According to PBEsol on HSE06 geometries, Zr at an interstitial site in diamond cubic silicon (space group No. 227) (charge 0, spin 1, about C3v symmetry, nucleus: Si with 4 Si at 2.35 to 2.36 Å, 5.96 Å from the atom with the most spin, mean of 6 alike) (remark: the ground state is unsure; not fully relaxed; the isotropic part lacks core polarization) has an isotropic ²⁹Si hyperfine coupling a of -7.32 MHz and an axial ²⁹Si hyperfine coupling b (A∥ = a + 2b) of -0.51 MHz.